Computed values

Compound & System & Method & Remark & Result \\
\hline
clean W(110) & reaction Mo(CO)6 → Mo(CO)5* + CO* at a full inhibitor layer of trimethylamine (bound by NMe3 → C3H8N* + ½ H2; 3.4 per nm²), cell footprint 1.48 nm² & rev-vdW-DF2//r2SCAN+rVV10 & not checked against measurements; other bonds change too; the inhibitors move aside, over an unknown barrier & ΔE$_{r}$ for forming the adsorbed products from the non-interacting reactants -3.66 eV \\
the reaction CCHCHO* + O* → CCHCO* + OH* on Co(0001) & - & optB88-vdW//rev-vdW-DF2 & not checked against measurements & reaction energy E$_{rxn}$, non-interacting separate adsorbates 0.43 eV \\
H-terminated Si(111) with one H per top-layer Si atom & etch step (*Si)GeCl3 + Cl(g) → *Si• + GeCl4(g) (Cl• breaking the last Ge-Si back bond, from the Ge side), simulation cell with a 1.15 nm² cross-section parallel to the surface & RPBE//r2SCAN+rVV10 & not checked against measurements; its electronic state is in doubt; without the halogen atom's spin-orbit coupling & final-state energy before desorption, relative to the separated reactants -1.22 eV \\
bare Mo(110) & reaction F* + SiMe3* → SiMe3F (ligand's removal by a reducing agent's fragment; following SiMe3F → SiMe3* + F*; the grafted Si is bonded to three Mo of the surface), 1.12 nm² cell & RPBE//r2SCAN+rVV10 & not checked against measurements & ΔE$_{rxn}$ (separated products) -0.21 eV; reaction energy to the adsorbed products, before desorption 0.03 eV; desorption energy E$_{des}$ (gaseous product) -0.23 eV \\
SiH$_{3}$SiH$_{2}$SiH$_{2}$* → SiH$_{3}$SiH$_{2}$* + SiH$_{2}$* on the Si-terminated C49-TiSi$_{2}$(021) surface (a < c < b) & - & RPBE//rev-vdW-DF2 & not checked against measurements & reaction energy E$_{rxn}$, non-interacting separate adsorbates -0.27 eV \\
SiHCl$_{3}$(a) → SiCl$_{3}$(a) + H(a) on the Si-terminated (111) face of CoSi$_{2}$ & - & RPBE//rev-vdW-DF2 & not checked against measurements & reaction energy E$_{rxn}$, non-interacting separate adsorbates -0.66 eV \\
clean (100) surface of TiN & reaction SiMe3(NEt2) → SiMe3* + NEt2* (SiMe3(NEt2) = (diethylamino)trimethylsilane), cell footprint 1.16 nm² & RPBE//r2SCAN+rVV10 & not checked against measurements & reaction energy with the products still adsorbed and the surface annealed, referenced to the separated reactants 2.13 eV \\
reaction Ta((CH3)3CN)N* → Ta((CH3)3CN)* + N* on N-terminated ε-TaN(10-11) & - & rev-vdW-DF2 & this method puts whole depositions too far uphill & reaction energy E$_{rxn}$, non-interacting separate adsorbates 0.94 eV \\
the reaction CH3OH* + Cl* → CH3O* + HCl* on Rh(111) & - & optB88-vdW//rev-vdW-DF2 & not checked against measurements & reaction energy E$_{rxn}$, non-interacting separate adsorbates 1.28 eV \\
detachment of trimethylenemethane from Ru(tmm)(CO) to form Ru(CO) on Ru(10$\bar{1}$5) (reactant and both products adsorbed) & tmm: trimethylenemethane & optB88-vdW//rev-vdW-DF2 & this method puts whole depositions too far uphill & reaction energy E$_{rxn}$, non-interacting separate adsorbates 0.04 eV \\
a-HfO$_{2}$ with an OH site density of 6.7 sites/nm² & reaction [C6H5N]H* + HfCp(NMe2)3 → [C6H5N]Hf(C5H5)(NMe2)2* + HNMe2 (HfCp(NMe2)3 = (cyclopentadienyl)tris(dimethylamido)hafnium) at a full inhibitor layer of aniline (bound by aniline + OH* → C6H6N* + H2O; 4.2 per nm²), less one molecule per cell,, cell footprint 1.19 nm² & r2SCAN+rVV10 & not checked against measurements; one patch of a glass that a learned potential made & ΔE$_{r}$ for forming the adsorbed products from the non-interacting reactants 0.67 eV \\
a-Al$_{2}$O$_{3}$ with an OH site density of 7.2 sites/nm² & reaction O-[C4H12NSi]* + Mo(NtBu)2(NMe2)2 → O-Mo(NtBu)2(NMe2)* + [C4H12NSi]NMe2 (Mo(NtBu)2(NMe2)2 = bis(tert-butylimido)bis(dimethylamido)molybdenum) at a full inhibitor layer of bis(dimethylamino)dimethylsilane (bound by SiMe2(NMe2)2 + H* → SiC4H12N* + C2H7N; 1.8 per nm²), less one molecule per cell,, cell footprint 1.11 nm² & HSE06-D3(BJ)//r2SCAN+rVV10 & not checked against measurements; one patch of a glass that a learned potential made; other bonds change too; the slab has a lower form & ΔE$_{r}$ for forming the adsorbed products from the non-interacting reactants 0.06 eV; reaction energy from the separated reactants to the separated products 0.17 eV \\